Simulation summary

La8Al2Ge (C2/m), (010) surface, 7.8 Å film
functional: r2SCAN
mean distance to the nearest neighbour: 3.133 Å
distance between the film's outermost nuclei: 5.611 Å
shortest distance between two atoms: 3.003 Å

AlCuPtMn, (110)-oriented film, roughly 11 Å in thickness, outermost Al sites occupied by Cd
functional: PBEsol
mean distance to the nearest neighbour: 2.545 Å
height between the outermost atoms: 9.176 Å
distance from a replaced site to the nearest atom of the rest of the film: 2.674 Å

Zn3S2Se (P3m1), (11-20) surface, 3.9 Å film
functional: r2SCAN
mean distance to the nearest neighbour: 2.270 Å
distance between the film's outermost nuclei: 2.525 Å
shortest distance between two atoms: 2.244 Å

PbRaTeO6(11-20) surface (P312), film thickness 11.0 Å
functional: HSE06
mean distance to the nearest neighbour: 2.008 Å
distance between the film's outermost nuclei: 10.41 Å
shortest distance between two atoms: 1.795 Å